Computed values

- Fe3Co2Pt(110) surface (space group No. 123), 5.9 Å film: r²SCAN (remark: doubtful: it includes the strain energy of another functional's geometry) surface energy 2.44 J/m²
- Zn6S4SeTe (space group No. 156), neutral point defect Se_i, 36-atom cell: HSE06@PBE calculated widest gap near the Fermi level 1.719 eV, calculated gap between filled and empty levels 1.719 eV
- zinc blende Si0.5Sn0.5, neutral point defect V_Si, 32-atom cell: GGA-PBEsol (remark: doubtful: the moment doesn't fit the electron count, so bands are partly filled on this k-mesh) net spin moment of the cell 0.663 μB, largest spin moment on one atom 0.030 μB
- LiInS2 (space group R3m), (11-20) surface, 3.8 Å film: HSE06@PBE electron affinity 3.07 eV
- InGaS2 (space group R3m), sheet, 2 layers: PBE+D3 calculated smallest direct gap 1.441 eV
- ReRu3 (space group No. 194): GGA-PBEsol lattice constant a 5.414 Å, lattice constant c 4.282 Å
- LuNi2B2C (space group I4/mmm), Mn substituting for Ni, 1 in 10: GGA-PBE substitution energy 0.12 eV
- LaNi2P2(100) surface (space group No. 139), 4.0 Å film: GGA-PBE work function 3.53 eV
- TaRu2Al (space group No. 123): GGA-PBEsol lattice constant a 3.085 Å, lattice constant c 6.037 Å
- Cd4ZnSe4S (space group Cm): GGA-PBEsol formation energy -0.59 eV per atom
- Mg2CdZnTe4 (space group P3m1), In substituting for Zn, 1 in 4: HSE calculated gap between filled and empty levels 0.000 eV
- Cu2Sb2Se5 (space group P-3m1), sheet, 2 layers: PBE+D3(BJ) work function 4.87 eV
- ordered Sn0.5Si0.5S0.5Te0.75Se0.75, nanosheet: r²SCAN density of states within about 0.4 eV of the Fermi level 0.176 states/eV per atom
- montroydite (HgO) (space group Pnma), Cu substituting for Hg, 1 in 16: r2SCAN+D3(BJ) net spin moment of the cell 1 μB, largest spin moment on one atom 0.614 μB
- B2NP(11-20) surface (space group No. 156), 4.3 Å film: GGA-PBEsol electron affinity 5.31 eV
- Ta2CAl (space group R-3m), (11-20) surface, 6.2 Å film: PET-OMat-S (machine-learned potential) surface energy 2.46 J/m²
- GeO2 (germanium dioxide) (space group No. 205), (001) slab, 4.8 Å film: GGA-PBE ionization energy 7.50 eV
- SiC (silicon carbide) (space group No. 51), point defect P_Si (next to 4 C), 1 in 16: r²SCAN density of states within about 0.4 eV of the Fermi level 0.194 states/eV per atom
- InGaAlP3 (space group No. 156), point defect Cd_Ga (site 1 of 2), 1 in 6: PBE+D3(BJ) calculated widest gap near the Fermi level 1.156 eV, calculated gap between filled and empty levels 0.000 eV
- CuPt-ordered InAs0.5Sb0.5(11-20) surface, 4.5 Å film: r2SCAN+D3(BJ) (remark: doubtful: it includes the strain energy of another functional's geometry) surface energy 0.49 J/m²
- Fe3PtPdNi(010) surface (space group No. 38), 5.5 Å film: GGA-PBEsol work function 4.88 eV
- ordered Mg0.8Cd0.2O(010) surface (space group No. 71), 8.8 Å film: HSE calculated smallest direct gap 3.511 eV
- MgP2SnS6, Si substituting for P in a sheet, 1 in 6: SevenNet-l3i5 (machine-learned potential) substitution energy -0.92 eV
- AgInI4 (space group P2/m), sheet, 1 layer: r²SCAN (remark: doubtful: it includes the strain energy of another functional's geometry) formation energy -0.65 eV per atom